Simulation summary

[r2SCAN+rVV10] CdPaI2F6 (space group Cmmm): n(I 5p) per atom summed over filled states = 5.1, I 5p-band center vs. EF (occupied states) = -2.80 eV, n(F 2p) per atom summed over filled states = 5.4, F 2p-band center vs. EF (occupied states) = -5.95 eV
[r²SCAN] Ba3Pt2Zn4 (space group C2/m): electronic density of states N(EF) with SO coupling = 0.63 per eV per atom
[r²SCAN] Ir5CuGa4 (space group P4/mmm): avg. Im ε_inter for λ from 800 to 2500 nm = 25
[r²SCAN] Mn6NiRh (space group P4/mmm): net magnetization = 0.88 Bohr magnetons per atom
[r2SCAN + SOC] Rb4Ca3H10 (space group I4/mmm): valence-band spin-splitting energy = 0.00 meV, linear-in-k valence-band spin-splitting parameter = 0.00 eV Å, spin-orbit-induced spin splitting in the conduction band = 0.00 meV, linear spin-splitting coefficient of the conduction band = 0.00 eV Å
[r²SCAN] Cs2Ga3(As3O10)(AsO4)2 (space group C2/c): average partial charge on cesium by Bader partitioning = 0.92 e, average partial charge on gallium by Bader partitioning = 2.09 e, average partial charge on arsenic by Bader partitioning = 2.85 e, average partial charge on oxygen by Bader partitioning = -1.24 e
[r2SCAN+rVV10] CdSb-type zinc monoantimonide: hole eff. mass (b direction) = 0.12 mₑ, a-axis hole effective mass = 0.40 mₑ, c-axis hole mass mh,c = 0.62 mₑ; vs experiment: hole mass 0.53 m_e (orthorhombic)
[r2SCAN+rVV10] La8Bi3AsTe4 (space group R-3m): formation energy from the elements = -1.66 eV/atom